{"compound": "2H-WSe2", "space_group": "P63/mmc", "system": "Nb on W's site next to O on Se's site, 2H polytype, at the measured lattice, charge -1, Cs symmetry", "method": "PBEsol", "⟨d(O–W)⟩ over 2 W neighbors of the defect O [angstrom]": 2.052}